Q: What does r2SCAN meta-GGA give for the O–O complex (O<sub>N</sub>–O<sub>i</sub>) in β-Si<sub>3</sub>N<sub>4</sub> (charge -1, on the N site with 3 Si at 1.73 Å) (remark: such values missed their lab check)?
A: The N 1s E<sub>B</sub>(defective) − E<sub>B</sub>(pristine) in the initial-state picture for an atom 5.0 Å from the defect centre is -0.42 eV and the N 1s E<sub>B</sub>(defective) − E<sub>B</sub>(pristine) in the initial-state picture for an atom 5.5 Å from the defect centre is -0.90 eV.